Calculated properties

At the r2SCAN+rVV10 level, one cobalt adatom on a 1×1 commensurate tungsten overlayer two atomic layers thick on Ta(110) (remark: the added element's arrangement is assumed) shows a distance to the closest W atom at the transition state for the easiest surface hop of 2.37 Å, a z_TS − z_top(clean) for the lowest-barrier hop of 1.80 Å, a Bader charge at the transition state for the most favourable hop of -0.22 e and an absolute Hirshfeld spin moment of the adatom at the saddle point of the easiest hop of 1.90 μB.
At the r2SCAN+rVV10 level, a single Al adatom on W(110) with both in-plane lattice constants reduced by 3% shows an adatom–W bond length (shortest) at the most stable site of 2.55 Å, a height above the topmost atom of the clean surface at the most stable adsorption site of 1.99 Å, a Bader charge q in the most favorable site of 0.90 e and an adatom local spin magnetic moment, magnitude, by Hirshfeld analysis at the energetically most favorable site of 0.00 μB.